Calculated properties

formula & case & method & remark & result \\
\hline
EtOH adsorbed on bare monoclinic HfO2(-111) & undissociated, 0.76 molecules/nm² & RPA@PBEsol//r2SCAN+rVV10 & not checked against measurements & Ead (negative values indicate attraction to the surface) -1.39 eV \\
CoCp(CO)2 adsorbed on Si-terminated CoSi2(111) & - & RPBE//rev-vdW-DF2 & the same calculation in rev-vdW-DF2 missed its lab check & adsorption energy, with more negative values meaning stronger binding 0.05 eV; ΔEf [Co(s), CH4(g), H2O(g), H2(g) reference] 10.50 eV \\
hexafluoroacetylacetone (enol) adsorbed on bare α-quartz SiO2(0001), closed by siloxane bridges & undissociated, 0.70 molecules/nm² & ωB97M-V//r2SCAN+rVV10 & not checked against measurements & Ead (negative values indicate attraction to the surface) -0.60 eV \\
CH2CHCHO/Rh(111) & - & RPBE//rev-vdW-DF2 & the same calculation in rev-vdW-DF2 missed its lab check & adsorption energy, with more negative values meaning stronger binding -0.77 eV; formation energy relative to CH4(g), H2O(g) and H2(g) 4.07 eV \\